DFT results

At the rev-vdW-DF2 on r2SCAN+rVV10 geometries level, one He atom in organosilicate glass (SiCOH) with two methyl groups to three Si (modelled as Si27C18O45H54) (at one cell's bottleneck, centred 2.26 Å from the nearest atom of the undisturbed glass, closest contact He to H 2.45 Å) (remark: not checked against measurements; the glass is a bond-switching model; what the saddle joins is unconfirmed; the barrier is only a lower bound for its path) shows a barrier to permeation (highest point of the easiest path through the glass, relative to the free gas) of 0.05 eV and a barrier to diffusion (highest point of the easiest path through the glass, relative to the lowest site) of 0.09 eV.
At the r2SCAN+rVV10//rev-vdW-DF2 level, *CH₃NH → *CH₃N + *H on NbSi₂(101̄2) (Si-terminated) (remark: not checked against measurements) shows a reaction energy (each species adsorbed separately) of -0.18 eV.
According to PBEsol on HSE06 geometries, C substituting for O in low quartz (silica) (charge +1, spin 1/2, about C1 symmetry, nucleus: Si with 4 O at 1.59 to 1.67 Å, 2.84 Å from the atom with the most spin) (remark: this charge is never the stable one) has a net spin on the atom (in its Voronoi cell) of 0.010 electrons.
According to HSE06 ΔSCF on r2SCAN+rVV10 geometries, a Hf atom (in C3H8HfN; bonded to N, and to 3 O of the surface) of the adsorbed product of the step O-H* + (O)2Hf(NEtMe)2* → (O)3Hf(NEtMe)* + HNEtMe (earlier: Hf(NEtMe)4 binds at O-H and loses NEtMe as HNEtMe, then the grafted group loses NEtMe as HNEtMe to another O-H) on hydroxyl-terminated α-Al₂O₃(0001) at a bridging OH coverage of 15.3 nm⁻² (adsorbed at an areal density of 0.73/nm²) (remark: its lab check passed, but had no case like this; its calibration, in a metal, may not carry over; the product may have lower forms; less sure for a transition metal in a compound) has a core-level Hf 4f7/2 binding energy (from the vacuum level of the adsorbate-free surface, calibrated to one measured line) of 19.59 eV.
At the RPBE//rev-vdW-DF2 level, CH3CH2C adsorbed on Si-terminated hexagonal MoSi2(10-11) (remark: the same calculation in rev-vdW-DF2 missed its lab check) shows a formation energy (against CH4(g) and H2(g)) of 3.17 eV.
According to r2SCAN+rVV10, a free-standing (111) film of 5 cation layers cut from cubic (Fm-3m) HfO2 (bare, held to its symmetry) (remark: the same calculation in HSE06 missed its lab check; keeps its phase only while its symmetry is held; the k-mesh can miss a band edge) has an ionisation energy (from the bulk band edge, mean of both faces) of 7.20 eV.
According to r2SCAN molecular dynamics, one impact of a neutral 15 eV Ar atom on structurally reorganized variant of NH₂- and NH-bearing amorphous Si₃N₄ (normal incidence, impact parameters 1.12 Å to N (4.2 Å deep) and 0.41 Å to Si (5.2 Å deep), slab at 0 K, depth measured from the topmost host atom, positive inward) (remark: one trajectory, not a mean; a learned potential made the glass) has a depth of the projectile (at 47.8 fs) of 2.73 Å, a depth of the projectile (at 50.8 fs) of 2.92 Å, a depth of the projectile (at 95.8 fs) of 3.73 Å, a depth of the projectile (at 157.3 fs) of 2.54 Å, a depth of the projectile (at 194.8 fs) of 1.54 Å and a depth of the projectile (at 245.8 fs) of -0.05 Å.
According to r2SCAN-D4/SMD//B3LYP-D4 with 12 explicit outer waters, the aqueous half-reaction [RuO2F(OH)2]⁻ + H2O + 2 H⁺ + 2 e⁻ ⇌ [RuF(OH)4(H2O)]⁻ (remark: the method's mean absolute error on like measurements is 0.30 V; a closed shell was kept, though an open one is lower; a structure keeps a stray imaginary mode) has a standard reduction potential vs SHE of 0.90 V.
According to DFT (r2SCAN), a Ga atom (bonded to 5 O at 1.81 to 2.09 Å) in amorphous Ga₂O₃ (a-Ga₂O₃) (defect-free, melt-quenched sample 3) (remark: such values missed their lab check; a learned potential made the glass) has a quadrupole coupling C_Q of ⁷¹Ga of -23.6 MHz and a field-gradient asymmetry η of 0.47.
At the r2SCAN+rVV10 on rescaled PBEsol geometries level, the In impurity on the (0001) surface of ruthenium (P6₃/mmc) (B ledge (close-packed, triangular-microfacet riser) in an alternating A/B step train on the (011̄9) vicinal plane, not reconstructed, 10.5 Å mean terrace width, one In for each 8.1 Å of ledge) (remark: not checked against measurements) shows a binding energy to the step (from its best terrace site to its best step site, positive if it gathers at steps) of 0.21 eV, a change in the step energy per length (on moving the In from the terrace to the step) of -26 meV/Å, a log10 of the ratio of its best step site's occupancy to its best terrace site's (dilute Boltzmann estimate at 25 °C) of 3.6, a log10 of the ratio of its best step site's occupancy to its best terrace site's (dilute Boltzmann estimate at 200 °C) of 2.2 and a log10 of the ratio of its best step site's occupancy to its best terrace site's (dilute Boltzmann estimate at 400 °C) of 1.6.
According to ωB97M-V//ωB97X-D3(BJ), the gas-phase dissociation InMe2(NMe3)⁺ → InMe2 + NMe3⁺ (remark: not checked against measurements) has a dissociation energy at 0 K of 3.50 eV.
According to DD-PBE0 on HSE06 geometries, a vacancy of P in zinc-blende InP (F-43m) (charge 0, spin 1/2, about D2d symmetry, nucleus: P with 4 In at 2.55 to 2.57 Å, 2.57 Å from the atom with the most spin, mean of 8 alike) (remark: this charge is never the stable one; a mean over unlike nuclei or directions; the isotropic part lacks core polarization) has an isotropic ³¹P hyperfine coupling a of 78.5 MHz and an axial ³¹P hyperfine coupling b (A∥ = a + 2b) of 12.3 MHz.